DFT results

| Crystal | Case | Method | Remark | Energy of desorption of the gaseous product [eV] |
|---|---|---|---|---|
| α-cristobalite SiO2(101) with 4.9 single silanols per nm² | reaction O-Ni(dmamp)* + H2O → O-Ni(OH)* + Hdmamp (co-reactant's ligand exchange; following O-H* + Ni(dmamp)2 → O-Ni(dmamp)* + Hdmamp; the grafted Ni is bonded to one O and one OH of the surface; dmamp = 1-dimethylamino-2-methyl-2-propoxo), 1.63 nm² cell | r2SCAN+rVV10 | not checked against measurements; the reference surface isn't in its lowest form; the reference surface relaxed to a lower form | 1.60 |